Compound & Space group & Case & Method & Remark & Formation energy [eV/atom] \\
\hline
hafnium vanadium sulfide HfVS$_4$ & P2/m, #10 & sheet, 1 layer & PBE+D3(BJ) & - & -1.2 \\
ordered Hf$_{0.5}$Zr$_{2.5}$N$_4$ & I$\bar{4}$, #82 & - & DFT-PBE & - & -1.6 \\
ordered AlAs$_{0.75}$P$_{0.25}$ & Cm, #8 & - & DFT-r2SCAN & doubtful: it includes the strain energy of another functional's geometry & -0.7 \\
LaScNb2O8 & I-4 & - & DFT-PBEsol & - & -3.2 \\